Simulation summary

Ba₄ThHf₃O₁₂ (space group P4/mnc) was studied in HSE06, where its net spin moment equals 0.00 μB per atom.
The (001) surface of Sr2O(O2) (space group I41/amd) was studied in r2SCAN, where its ionization energy equals 4.25 eV.
Within r2SCAN, Cu9Sn8 (space group Fmm2) is found to have a V/N of 18.1 A^3/atom.
Within a search for hops corrected in HSE06 (with a learned potential, which alone relaxed some or all structures), Zn₆Ga₁₀Ge₉N₂₆ (space group P3) is found to have a copper interstitial migration energy along the most favorable pathway (HSE06) of 4.48 eV.
Within r2SCAN+rVV10, AgAl₂Br₈ (space group C2/m) is found to have a maximum atomic magnetic moment μ_max of 0.30 μB, a volume magnetization μ_0M of 0.00 T and an energy by which FM order is favored over the best competing order of -1 meV per magnetic atom.
Within r2SCAN, Cr₃SiTe₃ (space group P6₃/m) is found to have a formation energy per atom of -0.23 eV/atom.
Within r2SCAN, V₈O₇ (space group Fm3̄m) is found to have a maximum atomic magnetic moment μ_max of 2.05 μB, a volume magnetization μ_0M of 0.00 T and an energy by which FM order is favored over the best competing order of -510 meV per magnetic atom.
The (102) face of ZrSb₂ (zirconium diantimonide) (space group Pnma) was studied in r2SCAN, where its surface formation energy equals 0.89 J/m².
Within r2SCAN, AgInGeS₄ (space group Pna2₁) is found to have a net spin moment of 0.00 μB per atom.
Within r2SCAN, CaThGe₂ (space group Cmcm) is found to have a formation energy per atom of -0.78 eV/atom.
TiTcO₄ (space group P4̄2₁m) was studied in r2SCAN, where its net spin moment equals 0.00 μB per atom.
A F atom occupying a S lattice site in Hf₃SiS₈ (space group C2/m) was studied in a hydrogen-like model (on r2SCAN+rVV10's band mass) (remark: a hydrogen-like estimate), where its HSE06 depth of the F donor level below the CBM equals 0.05 eV and its deepest defect transition level measured from the nearer of the VBM and CBM (HSE06) equals 0.05 eV.
Ta2NbCo3Si3 (space group Pnma) was studied in r2SCAN, where its modulus of elasticity in shear equals 147 GPa and its Young's modulus of elasticity equals 369 GPa.
Within r2SCAN, BaZr4N6 (space group P2/c) is found to have a computed minimum direct energy gap of 1.98 eV.
Within r2SCAN+rVV10, Mg5Cd3Hf3SnO16 (space group P1) is found to have a modulus of elasticity in shear of 56 GPa and a Young's modulus of elasticity of 148 GPa.
Ca₅MgHfO₈ (space group Immm) (ion: Cu, by: interstitial, directions: 1) was studied in HSE06 (on a learned potential's structures, which DFT didn't relax again where its forces were small, with any size correction from that potential's own relaxations, and in HSE06's lattice) (remark: here with no correction for the supercell's size), where its copper interstitial migration energy along the most favorable pathway (HSE06) equals 2.02 eV.